Simulation summary

Compound, System, Method, Remark, Common logarithm of an upper bound on the high-pressure-limit rate constant in s⁻¹ at 200 °C, Common logarithm of an upper bound on the high-pressure-limit rate constant in s⁻¹ at 300 °C, Common logarithm of an upper bound on the high-pressure-limit rate constant in s⁻¹ at 400 °C
the gas-phase reaction Y(NEtMe)3 → Y(NEtMe)2 + NEtMe, -, a collision-limit estimate on PBE0-D3(BJ), not checked against measurements, -15.8, -9.4, -4.9
the gas-phase reaction Ag(EtCp) → Ag + EtCp, -, a collision-limit estimate on ωB97M(2)//PBE0-D3(BJ), not checked against measurements, 0.4, 3.2, 5.2
gas-phase reaction Cu(nacnac)(PMe3) → Cu(nacnac) + PMe3, "nacnac: N,N'-dimethyl-2,4-pentanediiminato", a collision-limit estimate on r2SCAN-D4//PBE0-D3(BJ), not checked against measurements, 0.5, 3.6, 5.8
the gas-phase reaction ZrEt(NMe2)3 → ZrEt(NMe2)2 + NMe2, -, a collision-limit estimate on ωB97M-V//PBE0-D3(BJ), not checked against measurements, -22.1, -14.8, -9.7
gas-phase reaction La(nacnac)3 → La(nacnac)2 + nacnac, "nacnac: N,N'-dimethyl-2,4-pentanediiminato", a collision-limit estimate on ωB97M(2)//PBE0-D3(BJ), not checked against measurements; the functionals disagree widely, -29.1, -20.3, -14.2
gas-phase reaction Ge(nPr)4 → Ge(nPr)3 + nPr, -, a collision-limit estimate on ωB97M(2)//PBE0-D3(BJ), not checked against measurements, -15.2, -8.7, -4.2
the gas-phase reaction SiF3Cl → SiF3 + Cl, -, a collision-limit estimate on r2SCAN-D4//PBE0-D3(BJ), not checked against measurements, -35.8, -26.5, -20.1
gas-phase reaction [IrCl(CO)2]2 → 2 IrCl(CO)2, -, a collision-limit estimate on CCSD(T)//PBE0-D3(BJ), not checked against measurements, -5.8, -1.3, 1.9